Simulation summary

Calculations on Ti3N2H2 (R-3m) with isotropic Eliashberg theory in PBEsol yield an isotropic Eliashberg T_c of 0.4 K.
With isotropic Eliashberg theory in PBEsol, we obtain for LiRuGa2 (P4/mmm) an isotropic Eliashberg T_c of 0.0 K.
Calculations on Na2HgPb (F-43m) with isotropic Eliashberg theory in PBEsol yield an isotropic Eliashberg T_c of 0.0 K.
Calculations on CaCuSi (P-6m2) with isotropic Eliashberg theory in PBEsol yield an isotropic Eliashberg T_c of 2.2 K.
With isotropic Eliashberg theory in PBEsol, we obtain for LaLuHg2 (Fm-3m) an isotropic Eliashberg T_c of 1.9 K.
With isotropic Eliashberg theory in PBEsol, we obtain for ThCoBN (P4/nmm) an isotropic Eliashberg T_c of 0.0 K.
Calculations on MoB3 (R-3m) with isotropic Eliashberg theory in r2SCAN yield an isotropic Eliashberg T_c of 0.9 K.
With isotropic Eliashberg theory in PBEsol, we obtain for Ba2SnSb2 (Immm) an isotropic Eliashberg T_c of 2.9 K.